DFT results

Formula  Method  Remark  Result
P6<sub>3</sub>/mmc Zn(0001)/P4<sub>2</sub>/mnm TaO<sub>2</sub>(110) interface, coincidence cell 2  r²SCAN+rVV10  -  work of separation W<sub>sep</sub> 0.817 J m⁻²; d<sub>min</sub> (film–substrate) 2.17 Å; work function of Zn minus that of TaO<sub>2</sub> 0.0587 eV
film of R-3 barium hexafluorostannate (11-20) on I-42d copper gallium sulfide (101)  r²SCAN+rVV10  -  work of separation W<sub>sep</sub> 0.242 J m⁻²; d<sub>min</sub> (film–substrate) 2.34 Å; interface dipole barrier -0.000141 eV
P4<sub>2</sub>/mnm IrO<sub>2</sub>(100)/P2<sub>1</sub>3 CoSi(110) interface, coincidence cell 2  r²SCAN+rVV10  -  work of separation W<sub>sep</sub> 3.56 J m⁻²; d<sub>min</sub> (film–substrate) 1.66 Å; work function of IrO<sub>2</sub> minus that of CoSi 0.996 eV
Pm-3m BaNbO<sub>3</sub>(100)/C2/m TiO(20-1) interface  r²SCAN+rVV10  -  work of separation W<sub>sep</sub> 3.40 J m⁻²; d<sub>min</sub> (film–substrate) 2.03 Å; work function of BaNbO<sub>3</sub> minus that of TiO -0.260 eV
Pmmn CrSBr(001)/Fm-3m CaO(100) interface  r²SCAN+rVV10  -  work of separation W<sub>sep</sub> 0.310 J m⁻²; d<sub>min</sub> (film–substrate) 3.21 Å; interface dipole barrier 0.749 eV
Cmc2<sub>1</sub> WP<sub>2</sub>(010)/P4/mmm TiAl(101) interface, coincidence cell 2  r²SCAN+rVV10  -  work of separation W<sub>sep</sub> 2.84 J m⁻²; d<sub>min</sub> (film–substrate) 2.32 Å; work function of WP<sub>2</sub> minus that of TiAl 0.635 eV
P4<sub>2</sub>/mnm MgF<sub>2</sub>(110)/I-42d AgAlS<sub>2</sub>(101) interface  r²SCAN+rVV10  -  work of separation W<sub>sep</sub> 0.496 J m⁻²; d<sub>min</sub> (film–substrate) 1.78 Å; interface dipole barrier -0.444 eV
Pm-3m SrTiO<sub>3</sub>(110)/Pmc2<sub>1</sub> InGaN<sub>2</sub>(100) [wurtzite (11-20)] interface  r²SCAN+rVV10  -  work of separation W<sub>sep</sub> 1.58 J m⁻²; d<sub>min</sub> (film–substrate) 1.90 Å; interface dipole barrier -1.16 eV
Pm-3m SrTl(110)/Fddd Sc<sub>2</sub>Te<sub>3</sub>(001) interface  r²SCAN+rVV10  this method failed a lab check: work of separation  work of separation W<sub>sep</sub> 1.09 J m⁻²
Pm-3m YPt<sub>3</sub>(110)/P-4m2 Ga<sub>2</sub>AsP(100) [zincblende (110)] interface  r²SCAN+rVV10  this method failed a lab check: work of separation  work of separation W<sub>sep</sub> 3.04 J m⁻²
I4<sub>1</sub>/a CaZnF<sub>4</sub>(112)/I4<sub>1</sub>/amd YVO<sub>4</sub>(100) interface  r²SCAN+rVV10  -  work of separation W<sub>sep</sub> 1.09 J m⁻²; d<sub>min</sub> (film–substrate) 1.95 Å; interface dipole barrier -0.816 eV
Cd(0001) on a Hf-terminated orthorhombic perovskite-structured SrHfO<sub>3</sub>(101) substrate  r²SCAN+rVV10  this method failed a lab check: a work of adhesion's change between two substrates  work of separation W<sub>sep</sub> 0.700 J m⁻²; metal–substrate work of adhesion W<sub>a</sub> (not exceeding 2σ_metal) 0.702 J m⁻²; contact angle 58.1 deg
P2/c InTaO<sub>4</sub>(010)/Ibam Ba<sub>2</sub>ZnSb<sub>2</sub>(010) interface  r²SCAN+rVV10  -  work of separation W<sub>sep</sub> 1.42 J m⁻²; d<sub>min</sub> (film–substrate) 2.63 Å; interface dipole barrier 1.71 eV
Pm-3m HoHg(100) on Fm-3m Cu(100), fit 3  r²SCAN+rVV10  -  work of separation W<sub>sep</sub> 3.27 J m⁻²; d<sub>min</sub> (film–substrate) 2.88 Å; work function of HoHg minus that of Cu -1.18 eV
P-6m2 WN(0001)/Fm-3m CoSi<sub>2</sub>(111) interface, coincidence cell 2  r²SCAN+rVV10  -  work of separation W<sub>sep</sub> 4.88 J m⁻²; d<sub>min</sub> (film–substrate) 2.38 Å; work function of WN minus that of CoSi<sub>2</sub> 0.0293 eV
P-3m1 SiTe2(01-11) on Fm-3m Cu(100), fit 3  r²SCAN+rVV10  -  work of separation W<sub>sep</sub> 1.76 J m⁻²; d<sub>min</sub> (film–substrate) 2.44 Å; work function of SiTe<sub>2</sub> minus that of Cu 0.168 eV